Computed values

DFT (r2SCAN) predicts that MoWO5 (space group Amm2) (remark: without LO-TO splitting) has a top zone-centre optical mode of 759 1/cm.